At the r2SCAN level, cleavage through a sheet of Ga on Al sites in the (111) plane of Al in Fm-3m (3.63 Ga per nm² or 1 per 4 primitive cells of the plane, neutral cell, cut between atomic planes 2.30 Å apart) (remark: not checked against measurements) shows a W_sep(with Ga) − W_sep(pure) per Ga atom for rigid cleavage of -0.26 eV, an ideal cleavage strength (rigid separation) of 12.4 GPa and a change in peak cohesive stress (σ_max − σ_max,pure)/σ_max,pure of -9.1 %.
At the RPBE on rescaled r2SCAN geometries level, brittle cleavage along a (111) sheet of Ga solutes occupying Cu lattice sites in cubic Cu in Fm-3m (gallium sheet concentration 4.52/nm², equivalent to 1 in every 4 primitive planar cells, neutral supercell, split at an interlayer distance of 2.06 Å) (remark: not checked against measurements) shows a W_sep(with Ga) − W_sep(pure) per Ga atom for rigid cleavage of -0.39 eV, a peak cohesive stress in unrelaxed cleavage, approximated by the stress at r2SCAN's peak-stress opening of 15.7 GPa and a peak traction change Δσ_max/σ_max,0 relative to the pure crystal (estimated at the r²SCAN peak opening) of -9.7 %.